The (001) surface of TaIrSi in Pnma (10.9 Å film) was studied in TASK, where its density of states within about 0.2 eV of the Fermi level equals 0.547 states/eV per atom.

A freestanding sheet of ZrNbSe<sub>4</sub> (zirconium niobium selenide) in P2/m, No. 10 (1-layer slab) was studied in v2-sregTM, where its density of states within about 0.2 eV of the Fermi level equals 0.454 states/eV per atom.